Computed values

GeO<sub>5</sub>Sc<sub>2</sub> (space group C2/c), n-type conduction by HSE06 + SOC -> 900 K Seebeck coefficient when doped to 1e+21 carriers per cubic centimeter -86 μV/K
NNiY<sub>3</sub> (space group Cmcm) by r²SCAN -> Y 4d partial density of states at the Fermi level per eV per Y atom 0.71, Ni 3d partial density of states at the Fermi level per eV per Ni atom 0.28, N 2p partial density of states at the Fermi level per eV per N atom 0.082
CdCu<sub>2</sub>SSe<sub>3</sub>Si (space group Cm), N-on-Se substitution (N<sub>Se</sub>), Wyckoff 4b, (x, y, z) = (0.13, 0.22, 0.75) by HSE06 (remark: further charges may be stable) -> acceptor ionization energy (-/0) 0.33 eV, transition level ε(-/0) measured down from the CBM 1.35 eV
yttrium sesquicarbide (110) (I-43d) covered by tantalum phosphide (001) (I4<sub>1</sub>md) by r2SCAN+rVV10 (remark: the work of separation and contact potential missed their lab checks) -> work of separation W<sub>sep</sub> 1.76 J m⁻², contact potential difference Φ(TaP) − Φ(Y<sub>2</sub>C<sub>3</sub>) 1.66 eV
LaPdIrO6 (space group P-31c), 193Ir Mössbauer spectrum by r²SCAN -> Ir Mössbauer shift δ (w.r.t. Ir metal) 0.06 mm/s, QS(Ir) -4.24 mm/s, Ir-site V<sub>zz</sub> -27.5 ×10²¹ V/m², η<sub>Q</sub>(Ir) 0.00
Sb2Te2S (space group R-3m), interstitial Te by HSE06 -> transition level ε(0/2+) measured from the VBM 0.02 eV, transition level ε(0/2+) measured down from the CBM 0.44 eV
C<sub>2</sub>CsHgO<sub>6</sub> (space group C2/c) by HSE06 -> calculated E<sub>g</sub> (direct) 0.48 eV, calculated fundamental gap including spin–orbit effects 0.49 eV
GdHg<sub>2</sub>Lu (space group P4/mmm) by r²SCAN -> Hg-site V<sub>zz</sub> -4.32 ×10²¹ V/m², η<sub>Q</sub>(Hg) 0.00, abs(C<sub>Q</sub>) for Hg 40.5 MHz, highest Hg NQR frequency 20.2 MHz
LaY2Ir2PtZn3 (space group Amm2) by r²SCAN -> Ir-site V<sub>zz</sub> 22.6 ×10²¹ V/m², η<sub>Q</sub>(Ir) 0.49, abs(C<sub>Q</sub>) for Ir 447 MHz, highest Ir NQR frequency 232 MHz, Pt-site V<sub>zz</sub> -3.83 ×10²¹ V/m², η<sub>Q</sub>(Pt) 0.19
Al<sub>2</sub>IrPdSr (space group P4/nmm) by r²SCAN -> Ir-site V<sub>zz</sub> -11.2 ×10²¹ V/m², η<sub>Q</sub>(Ir) 0.00
BaPt2Sn2 (space group P21/m) by r²SCAN -> elastic constant C<sub>12</sub> 55.1 GPa, elastic constant C<sub>22</sub> 145 GPa
CdMoTeO<sub>6</sub> (cadmium telluromolybdate) (space group P-42<sub>1</sub>m), antisite Cd on the Te sublattice (Cd<sub>Te</sub>), under the most favorable growth conditions for the defect by r2SCAN+rVV10 with HSE06 band edges -> ΔE<sub>f</sub>(q = +2) with the Fermi energy at the VBM 1.22 eV, ΔE<sub>f</sub>(q = +1) with the Fermi energy at the VBM 2.05 eV